Simulation summary

Within r²SCAN, ZrSi$_5$C$_2$Ge$_4$ (space group Cm, no. 8) is found to have a D$_{calc}$ of 4.152 g cm⁻³, a mean nearest-neighbour distance of 2.127 angstrom, a lattice constant a of 16.18 angstrom, a unit cell dimension b of 3.733 angstrom, a length of lattice vector c of 7.457 angstrom and a β (conventional cell) of 104.1 degrees.